| formula | system | functional | remark | IR band intensity per simulation cell (electric field along the surface normal) [km/mol] |
|---|---|---|---|---|
| adsorbate-free Ge(001)-(2x1) | band of the scissor of BH2 bonded to two Ge (one mode per cell) at the reacting site after the step BH3(g) → BH2* + H* (at the two atoms of one dimer (bare Ge and bare Ge)), in-plane cell area of 2.6 nm² | DFT-PBEsol | not checked against measurements; other bonds also changed, which the equation doesn't show; the product may have lower forms | 5.7 |